Computed values

GGA-PBEsol run on Cs1 S3 Sn1, (110)-oriented film, roughly 7 Å in thickness, outermost S sites occupied by Se finished: EA = 3.20 eV
GGA-PBEsol run on ZnTa2O6 in P42/mnm, (100) surface, 4.7 Å film finished: EA = 4.12 eV
HISS run on Al1 As4 B1 Ga2 in No. 8, (010) surface plane, 5.7 Å slab finished: EA = 4.95 eV
r2SCAN+D4 run on ordered Cd0.2Zn0.8Te in No. 8, (010) surface plane, 6.5 Å slab finished: EA = 3.53 eV
mBEEF run on Al1 Ga2 In1 Se6 in No. 15, (001) surface plane, 13.0 Å slab finished: EA = 4.99 eV
mBEEF run on ordered WSe1.5Te0.5, free-standing 2D crystal (remark: doubtful) finished: EA = 5.25 eV
GGA-PBEsol run on Cs1 H6 K1 Si1 in No. 216, (110) surface plane, 11.4 Å slab finished: EA = 2.19 eV
TASK run on ordered Ga0.2Al0.8Sb in No. 119, (100) surface plane, 8.7 Å slab finished: EA = 3.63 eV
TASK run on Bi1 In1 Te2 in No. 160, (11-20) surface plane, 8.8 Å slab finished: EA = 3.20 eV
r²SCAN run on monoclinic germanium dioxide in No. 14, (001) surface plane, 4.4 Å slab finished: EA = 5.08 eV
r²SCAN run on gallium selenide, substitutional sulfur impurity at the selenium site (S_Se) in a sheet, 1/18 substitution finished: EA = 3.59 eV
r²SCAN run on IrSbP in P21/c, (010) surface, 12.3 Å film finished: EA = 4.77 eV
HISS run on In1 Se3 Sn1, free-standing 2D crystal finished: EA = 4.61 eV
HSE run on S1 Te1 W1, free-standing 2D crystal finished: EA = 3.64 eV
HSE run on lead sulfide in No. 11, (010) surface plane, 6.0 Å slab finished: EA = 3.94 eV; vs experiment: PbS (Fm-3m): electron affinity = 4.6 eV (300 K)
rev-vdW-DF2 run on At2 Br1 in No. 5, free-standing 2D crystal, 1L finished: EA = 4.88 eV
HSEsol run on Cd1 Hg4 Se2 Te3 in No. 119, (100) surface plane, 4.5 Å slab finished: EA = 3.91 eV
r²SCAN run on Ag2 Cd1 Se1 Si1 Te3 in No. 8, (010) surface plane, 13.1 Å slab finished: EA = 4.36 eV
GGA-PBEsol run on Ga2 In2 Se3 Te1, neutral selenium vacancy (V_Se) (site 2 of 3) in a sheet, 32-atom host supercell (remark: doubtful) finished: EA = 4.48 eV
MGGAC run on Bi1 Cs1 Ga1 H1 in No. 156, (11-20) surface plane, 13.6 Å slab finished: EA = 2.25 eV
HSE06+D3 run on SiTe in Cmc21, sheet, 1 layer finished: EA = 3.69 eV
GAM run on O6 Sc1 Ta1 Ti1 in No. 102, (100) surface plane, 9.4 Å slab finished: EA = 4.85 eV
GGA-PBEsol run on Ba3Lu2O6 in I4/mmm, (101) surface, 8.4 Å film finished: EA = 1.44 eV
r²SCAN run on F5 Ni1 Y1 in No. 15, (110) surface plane, 10.1 Å slab (remark: not the ground state) finished: EA = 5.18 eV